1. ordered InP0.75As0.25 in #160: PBEsol (remark: doubtful: the gap is so narrow that the bands may be inverted) hole eff. mass (directional harmonic avg.) 0.057 m0
2. MgZnGe2O4 in #8: LDA hole eff. mass (directional harmonic avg.) 0.833 m0
3. CdCoC2S6 in #148: optB88-vdW net spin moment 0.1 μ_B/atom
4. RhCo in P3m1, -2.4% biaxial strain in the (0001) plane: MACE-MPA-0 (machine-learned potential) strain energy E_s 24.92 meV/atom, ⟨σ_∥⟩ (tension positive) -13.63 GPa
5. W3MoGeSi7 in I4mm: PBEsol cell volume per atom 14 A^3/atom
6. CoPt4Ni3Si8 in #6, +1.6% axial strain in the [001] direction: WC density of states within about 0.4 eV of the Fermi energy 0.286 states/eV per atom
7. B2 MgAg in Pm-3m: SCAN calculated E_g 0.0 eV; vs experiment: band gap 0 eV (metallic, no gap)
8. AlP in #194, at p = 3 GPa: rev-vdW-DF2 cell volume per atom 21 A^3/atom